Computed values

## double perovskite Sr2AlTaO6 (space group Fm-3m), -2% [110] uniaxial strain
PBEsol results
median energy of the optical transitions: 9.022 eV
energy relative to the unstrained cell: 4.524 meV/atom
uniaxial stress, positive in tension: -6.021 GPa

## Ru3Mo4 (space group I4/mmm), cell parameters taken from W3Mo4
r2SCAN results
bulk modulus: 203 GPa

## BaInVF6 (space group P3m1), parallel magnetic moments
EV93 results
magnetic moment: 0.2 μB per atom

## wolframite-type MnMoO4 (space group P2/c)
PBEsol+SOC results
remark: not the ground state
magnetic moment: 0.8 μB per atom

## W3Si2 (space group P4/mbm)
r2SCAN results
volume: 14 Å³ per atom

## Na2LiMnH6 (space group P-3m1)
PBEsol+SOC results
largest spin moment on one atom: 2.041 μB
largest orbital moment on one atom, in size: 0.038 μB

## Nb5CN4 (space group R-3m), at a pressure of 6 GPa
r2SCAN results
lattice constant a: 3.114 Å
lattice constant c: 38.13 Å
density: 8.288 g/cm³
mean distance to the nearest neighbour: 2.183 Å
shortest distance from N to its first shell of neighbours: 2.179 Å
longest distance from N to its first shell of neighbours: 2.267 Å

## Rb2NaCoH6 (space group P-3m1), [0001]–[1-100] shear strain: +3.6%
rMS-RPBEl results
onset of strong absorption (10 per μm): 4.502 eV
reflectance at 589 nm: 7.094 %
refractive index at 589 nm: 1.726
extinction coefficient at 589 nm: 0.000
refractive index at 193 nm: 1.247
extinction coefficient at 193 nm: 0.550

## Ni2B (space group I4/mcm), -0.5% [001] uniaxial strain
r2SCAN results
mean transverse strain: 0.138 %

## Al2NP (space group R3m)
PET-MAD-S 1.6+D3(BJ) (machine-learned potential) results
volume: 15 Å³ per atom

## Y2Ni8SiGe (space group Immm), biaxial ε∥ = -1%, (001) plane
r2SCAN results
volume: 13 Å³ per atom

## Pd2GeS6 (space group C2/m)
r2SCAN results
remark: doubtful: it includes the strain energy of another functional's geometry
formation energy: -0.3 eV per atom